Computed values

Task: estimate the r²SCAN, of the electrons alone result for scheelite-type AgReO₄.
Answer: optical index n 2.069 and birefringence magnitude 0.003

Q: What does r2SCAN give for PdBi (space group P6₃/mmc)?
A: The 300 K resistivity of 8-nm-wide square nanowires calculated with the r²SCAN functional is 23.2 μΩ·cm.